DFT results

rev-vdW-DF2 run on TiTaS2Te2 (P3m1) finished: formation energy = -0.91 eV/atom